Within DFT-PBEsol, Al diffusion along the Σ5 (310)[001] symmetric tilt grain boundary in fcc Rh (remark: the same calculation in r2SCAN missed its lab check) is found to have a migration energy of the Al–vacancy pair on Rh sites along [001] of 0.96 eV, a migration energy of the Al–vacancy pair on Rh sites along [13̄0] of 0.96 eV and an Em^[13̄0] (Al interstitial/interstitialcy) of 2.12 eV.